{"formula": "Sr4AsNTe", "sg": "Cmcm", "case": "holes", "xc": "r2SCAN + spin-orbit coupling", "remark": "The undoped crystal's own electrons and holes change the coefficient by 10 μV/K or more up to 10¹⁸ per cm³ at 600 K and up to 10¹⁹ at 900 K, and the second set's often at heavier doping and lower temperature too. Those values hang on the gap, and on giving electrons and holes the same relaxation time. r2SCAN usually makes a gap too narrow. HSE06 gives these bands a gap of 1.13 eV", "thermoelectric power (TEP) at 300 K with doping of 1e+18 per cubic centimetre [μV/K]": 498, "thermoelectric power (TEP) at 300 K with doping of 1e+19 per cubic centimetre [μV/K]": 305, "thermoelectric power (TEP) at 300 K with doping of 1e+20 per cubic centimetre [μV/K]": 140, "thermoelectric power (TEP) at 300 K with doping of 1e+21 per cubic centimetre [μV/K]": 39}